Computed values

## alpha-aluminum oxide, Si–Si defect pair (SiAl–SiAl), charge -1, spin 1/2, about C3 symmetry, nucleus: Al with 6 O at 1.84 to 2.03 Å, 3.16 Å from the atom with the most spin, mean of 3 alike
HSE06 results
remark: this charge is never the stable one; the isotropic part lacks core polarization
²⁷Al isotropic hyperfine coupling constant: 7.23 MHz
b(²⁷Al) = (A_∥ − A_iso)/2: 0.74 MHz

## amorphous indium gallium zinc oxide with an atomic ratio of In:Ga:Zn = 10:1:1, O atom (bonded to 2 In and 1 Zn at 1.90 to 2.12 Å), melt-quench model no. 7, without defects
HSE06 on r2SCAN geometries results
remark: such values missed their lab check; a learned potential made the glass
¹⁷O QCC (C_Q): 4.47 MHz

## α-cristobalite SiO2(101) at a hydroxyl coverage of 4.9 nm⁻² (one OH per silanol Si), reaction La-O-H* + InMe3 → La-O-InMe2* + CH4 (next cycle's ligand exchange; following O-H* + LaCp3 → O-La(C5H5)2* + CpH and then O-La(C5H5)2* + H2O → O-La(C5H5)(OH)* + CpH and then O-La(C5H5)(OH)* + H2O → O-La(OH)2* + CpH; the grafted La is bonded to two O and two OH of the surface), slab area 1.63 nm² per cell
rev-vdW-DF2//r2SCAN+rVV10 results
remark: not checked against measurements; the reference surface relaxed to a lower form; the starting fragment isn't quite the equation's
E_ads before reaction (negative = bound): -1.02 eV
reaction energy from separated reactants to separated products: -1.72 eV
energy change on going from infinitely separated reactants to surface-bound products, before any desorb: -1.80 eV
gaseous product desorption energy: 0.08 eV

## (2×1) Si(100) with one hydrogen atom chemisorbed on each atom of the surface dimers, etch step (*Si)2(*SiH)SiH + Br(g) → (*Si)2(*SiH)Si• + HBr(g) (Br• taking H), supercell cross-section 1.18 nm²
RPBE//r2SCAN+rVV10 results
remark: r2SCAN+rVV10 missed its lab check on barriers; a barrierless path may exist; a lower path may exist; semilocal DFT tends to lower or remove radicals' barriers; the saddle may be that of another motion; without the halogen atom's spin-orbit coupling
TS energy relative to isolated reactants: -0.58 eV